Formula; System; Functional; Remark; Quadrupole coupling C_Q of ¹¹⁵In [MHz]
low-density non-crystalline InGaZnO4 (mass density 4.75 g/cm³); "In atom (bonded to 5 O; 3.76 Å from the defect) at two interstitial H from a split H2 (charge 0; as one H on metal and a hydroxyl; the metals nearest to either H are Zn at 1.9 Å, In at 1.9 Å, Ga at 2.4 Å, In at 2.5 Å and Zn at 3.2 Å)"; HSE06 on r²SCAN geometries; "such values missed their lab check, which had only other elements; a learned potential made the glass"; -186
a-In–Ga–Zn–O with cation ratio In:Ga:Zn = 3:2:1; "In atom (bonded to 6 O; 3.54 Å from the defect) at interstitial H (charge -1; as a hydroxyl; nearest metals Ga at 2.3 Å, Ga at 2.5 Å, In at 2.6 Å, In at 3.1 Å and In at 3.2 Å)"; LAK on r²SCAN geometries; "such values missed their lab check, which had only other elements; a learned potential made the glass; metals trap two of the electrons, and in HSE06 such forms are almost never as stable as charge +1; includes a lasting rearrangement of the glass"; -193